Calculated properties

Au2Ba5O8 (space group I4/mmm) / r²SCAN / ∂Eg/∂p: -5.0 meV/GPa / calculated volumetric deformation potential of the energy gap: 0.44 eV / calculated direct-gap volume deformation potential aV: 0.44 eV / incompressibility K: 89.0 GPa
Re2P5 (space group P-1) / r²SCAN / ∂Eg/∂p: -8.0 meV/GPa / calculated volumetric deformation potential of the energy gap: 1.39 eV / calculated direct-gap volume deformation potential aV: 1.39 eV / incompressibility K: 174 GPa
Rb2(NH3)2C2 (space group C2/m) / r²SCAN / ∂Eg/∂p: 79.0 meV/GPa / calculated volumetric deformation potential of the energy gap: -1.30 eV / calculated direct-gap volume deformation potential aV: -1.27 eV / incompressibility K: 16.4 GPa
C16H12I2 (space group R-3m) / r2SCAN+rVV10 / ∂Eg/∂p: -178 meV/GPa / calculated volumetric deformation potential of the energy gap: 1.96 eV / calculated direct-gap volume deformation potential aV: 1.87 eV / incompressibility K: 11.0 GPa
CaTiVO5 (space group C2/c) / r2SCAN+U / ∂Eg/∂p: 3.2 meV/GPa / calculated volumetric deformation potential of the energy gap: -0.35 eV / calculated direct-gap volume deformation potential aV: -0.66 eV / volume scaling exponent of the magnetic moment: 0.19 / incompressibility K: 110 GPa
Cr2ScYO6 (space group R3) / r2SCAN+U / ∂Eg/∂p: 11.7 meV/GPa / calculated volumetric deformation potential of the energy gap: -2.02 eV / calculated direct-gap volume deformation potential aV: -2.05 eV / volume scaling exponent of the magnetic moment: 0.21 / incompressibility K: 173 GPa
NiAgF3 (space group Pnma) / r2SCAN+U / ∂Eg/∂p: 2.8 meV/GPa / calculated volumetric deformation potential of the energy gap: -0.29 eV / calculated direct-gap volume deformation potential aV: -0.29 eV / volume scaling exponent of the magnetic moment: 0.05 / incompressibility K: 103 GPa
strontium stannate (space group R-3) / r²SCAN / ∂Eg/∂p: 45.6 meV/GPa / calculated volumetric deformation potential of the energy gap: -5.48 eV / calculated direct-gap volume deformation potential aV: -6.34 eV / incompressibility K: 120 GPa
ScIn3F6 (space group I4/m) / r²SCAN / ∂Eg/∂p: -164 meV/GPa / calculated volumetric deformation potential of the energy gap: 6.30 eV / calculated direct-gap volume deformation potential aV: 4.73 eV / incompressibility K: 38.4 GPa
Co3Fe4P6O24 (space group P-1) / r2SCAN+U / ∂Eg/∂p: -15.5 meV/GPa / calculated volumetric deformation potential of the energy gap: 1.88 eV / calculated direct-gap volume deformation potential aV: 1.96 eV / volume scaling exponent of the magnetic moment: 0.06 / incompressibility K: 121 GPa
N2H8VO8P2 (space group P4bm) / r2SCAN+U+rVV10 / ∂Eg/∂p: 8.9 meV/GPa / calculated volumetric deformation potential of the energy gap: -0.39 eV / calculated direct-gap volume deformation potential aV: -0.39 eV / volume scaling exponent of the magnetic moment: 0.07 / incompressibility K: 43.4 GPa
RuBiS (space group P21/c) / r²SCAN / ∂Eg/∂p: 13.0 meV/GPa / calculated volumetric deformation potential of the energy gap: -1.64 eV / calculated direct-gap volume deformation potential aV: -1.52 eV / incompressibility K: 126 GPa
struvite-type RbMgAsO4·6H2O / r2SCAN+rVV10 / ∂Eg/∂p: 104 meV/GPa / calculated volumetric deformation potential of the energy gap: -4.15 eV / calculated direct-gap volume deformation potential aV: -5.24 eV / incompressibility K: 39.8 GPa
ReGd3O7 (space group Cmcm) / r²SCAN / ∂Eg/∂p: 1.8 meV/GPa / calculated volumetric deformation potential of the energy gap: -0.27 eV / calculated direct-gap volume deformation potential aV: -0.37 eV / volume scaling exponent of the magnetic moment: 0.03 / incompressibility K: 149 GPa
C6H15AgF6N3P (space group P-1) / r2SCAN+rVV10 / ∂Eg/∂p: 35.2 meV/GPa / calculated volumetric deformation potential of the energy gap: -0.65 eV / calculated direct-gap volume deformation potential aV: -0.65 eV / incompressibility K: 18.4 GPa
PtBa2Se (space group R-3m) / r2SCAN+rVV10 / ∂Eg/∂p: -14.6 meV/GPa / calculated volumetric deformation potential of the energy gap: 0.61 eV / calculated direct-gap volume deformation potential aV: 0.60 eV / incompressibility K: 41.4 GPa
ZrCu3Cs2F12 (space group R-3m) / r²SCAN / ∂Eg/∂p: -5.9 meV/GPa / calculated volumetric deformation potential of the energy gap: 0.23 eV / calculated direct-gap volume deformation potential aV: 0.25 eV / volume scaling exponent of the magnetic moment: -0.03 / incompressibility K: 38.2 GPa
Y2BaS4 (space group Pnma) / r2SCAN+rVV10 / ∂Eg/∂p: -38.4 meV/GPa / calculated volumetric deformation potential of the energy gap: 2.50 eV / calculated direct-gap volume deformation potential aV: 2.50 eV / incompressibility K: 65.1 GPa
Ba7Fe7F34 (space group C2/m) / r2SCAN+U / ∂Eg/∂p: -51.2 meV/GPa / calculated volumetric deformation potential of the energy gap: 2.92 eV / calculated direct-gap volume deformation potential aV: 2.92 eV / volume scaling exponent of the magnetic moment: 0.01 / incompressibility K: 57.0 GPa
Al2P4S13 (space group P-1) / r2SCAN+rVV10 / ∂Eg/∂p: -26.4 meV/GPa / calculated volumetric deformation potential of the energy gap: 0.41 eV / calculated direct-gap volume deformation potential aV: 0.51 eV / incompressibility K: 15.4 GPa
MoNb2O6 (space group P2/c) / r2SCAN+U / ∂Eg/∂p: -5.0 meV/GPa / calculated volumetric deformation potential of the energy gap: 0.90 eV / calculated direct-gap volume deformation potential aV: 1.84 eV / volume scaling exponent of the magnetic moment: 0.18 / incompressibility K: 178 GPa
Ag6ClF5 (space group C2/m) / r²SCAN / ∂Eg/∂p: -19.2 meV/GPa / calculated volumetric deformation potential of the energy gap: 0.78 eV / calculated direct-gap volume deformation potential aV: -0.38 eV / incompressibility K: 40.9 GPa
Ga2P3O9F3 (space group P63/m) / r²SCAN / ∂Eg/∂p: 52.6 meV/GPa / calculated volumetric deformation potential of the energy gap: -1.58 eV / calculated direct-gap volume deformation potential aV: -2.19 eV / incompressibility K: 30.1 GPa
MnCuTl2Cl6 (space group I4/m) / r2SCAN+U / ∂Eg/∂p: -186 meV/GPa / calculated volumetric deformation potential of the energy gap: 5.45 eV / calculated direct-gap volume deformation potential aV: 3.82 eV / volume scaling exponent of the magnetic moment: 0.23 / incompressibility K: 29.3 GPa
Ba2LuRuO6 (space group Fm-3m) / r²SCAN / ∂Eg/∂p: -9.7 meV/GPa / calculated volumetric deformation potential of the energy gap: 1.49 eV / calculated direct-gap volume deformation potential aV: 1.52 eV / volume scaling exponent of the magnetic moment: 0.17 / incompressibility K: 154 GPa
CaY2F8 (space group Fmm2) / r²SCAN / ∂Eg/∂p: 46.3 meV/GPa / calculated volumetric deformation potential of the energy gap: -3.58 eV / calculated direct-gap volume deformation potential aV: -3.42 eV / incompressibility K: 77.3 GPa
Tl2NiC4N4 (space group P21/c) / r²SCAN / ∂Eg/∂p: -138 meV/GPa / calculated volumetric deformation potential of the energy gap: 2.55 eV / calculated direct-gap volume deformation potential aV: 1.85 eV / incompressibility K: 18.4 GPa
ScLa3O6 (space group Cmc21) / r²SCAN / ∂Eg/∂p: 1.5 meV/GPa / calculated volumetric deformation potential of the energy gap: -0.17 eV / calculated direct-gap volume deformation potential aV: 0.09 eV / incompressibility K: 116 GPa
C4H10Cl4O2W (space group Cc) / r2SCAN+rVV10 / ∂Eg/∂p: -27.0 meV/GPa / calculated volumetric deformation potential of the energy gap: 0.32 eV / calculated direct-gap volume deformation potential aV: 0.23 eV / volume scaling exponent of the magnetic moment: 0.02 / incompressibility K: 11.8 GPa
SiTeS (space group P21/c) / r2SCAN+rVV10 / ∂Eg/∂p: -156 meV/GPa / calculated volumetric deformation potential of the energy gap: 2.12 eV / calculated direct-gap volume deformation potential aV: 2.09 eV / incompressibility K: 13.6 GPa
SnMnO4 (space group Cmmm) / r2SCAN+U / ∂Eg/∂p: 35.8 meV/GPa / calculated volumetric deformation potential of the energy gap: -7.82 eV / calculated direct-gap volume deformation potential aV: -7.53 eV / volume scaling exponent of the magnetic moment: 0.56 / incompressibility K: 218 GPa
magnesium silver antimonide (space group I-4c2) / r²SCAN / ∂Eg/∂p: 38.1 meV/GPa / calculated volumetric deformation potential of the energy gap: -2.39 eV / calculated direct-gap volume deformation potential aV: -2.61 eV / incompressibility K: 62.7 GPa